Computed values

| Compound | Symmetry | Functional | Result |
|---|---|---|---|
| chalcopyrite CdSiAs2 | I-42d | Boltzmann equation in r²SCAN | Wigner coherence term as a fraction of the total lattice thermal conductivity at 300 K (r2SCAN, Boltzmann transport) 1.52 %; max-to-min anisotropy ratio of the phonon thermal conductivity at 300 K from r²SCAN BTE calculations 1.11; worst-direction phonon thermal conductivity kph at 300 K (Boltzmann transport, r2SCAN) 7.14 W m⁻¹ K⁻¹; average phonon linewidth-to-frequency ratio at 300 K from the Boltzmann transport equation with r2SCAN 0.99 %; lattice thermal conductivity (κxx + κyy + κzz)/3 at 300 K in r2SCAN 7.7 W m⁻¹ K⁻¹ |
| rhombohedral TiW7(02-21) surface | #166 | r²SCAN+rVV10 | surface energy γ 4.1 J/m^2 |